We ran AMSET without the carriers' screening of phonons (r²SCAN's bands fitted to HSE06's, without spin-orbit coupling) on CdGaSbS in R3m (temperature: 300, bands: hse06, carriers: electrons, doping: 18) and found that its mobility of electrons at 300 K by AMSET is 817 cm²/(V s), its mobility of electrons at 300 K by AMSET along the second-best axis is 762 cm²/(V s), its share of polar phonons in the pure crystal's scattering of electrons at 300 K is 97 %, its rate at which polar phonons scatter electrons in the pure crystal at 300 K is 15.3 per ps, its mobility with 10¹⁸ electrons per cm³ at 300 K by AMSET is 491 cm²/(V s) and its conductivity with 10¹⁸ electrons per cm³ at 300 K by AMSET is 79 S/cm.
When TlSb$_{3}$S$_{5}$ in P2$_{1}$/c is calculated with r²SCAN+rVV10, the energy of formation is -0.36 eV per atom.
We ran r²SCAN on HfCu$_{4}$Cd in F$\bar{4}$3m and found that its density is 10.70 g/cm³, its energy above competing phases is -24 meV/atom, its cohesive energy is 3.99 eV/atom and its states at Fermi level is 0.12 per eV per atom.
When Fe8Co2Ga in C2/m is calculated with r²SCAN, the volume is 11.7 Å³ per atom.
When LuPdSn in P$\bar{6}$2m is calculated with isotropic Eliashberg theory in r²SCAN, the superconducting temperature by isotropic Eliashberg theory is 0.0 K.
When Mg4CdTe5 in R3m is calculated with HSE06, the lattice thermal conductivity along a at 300 K by the Boltzmann equation in HSE06 is 9.10 W/(m K), the lattice thermal conductivity along b at 300 K by the Boltzmann equation in HSE06 is 9.10 W/(m K), the lattice thermal conductivity along c at 300 K by the Boltzmann equation in HSE06 is 5.64 W/(m K), the free path beyond which half of the heat is carried at 300 K by the Boltzmann equation in HSE06 is 114.0 nm, the mean lattice thermal conductivity with one isotope of each element at 300 K by the Boltzmann equation in HSE06 is 8.23 W/(m K) and the share of the heat-carrying phonons' scattering that is by four-phonon collisions at 300 K by the Boltzmann equation in HSE06 is 19.8 %.
We ran r²SCAN on the (201) face of Sc$_{4}$As$_{3}$Se in Cmmm and found that its work function is 3.66 eV.
When Sr$_{5}$V$_{3}$O$_{13}$ in P6$_{3}$/m is calculated with r²SCAN, the calculated band gap is 1.93 eV.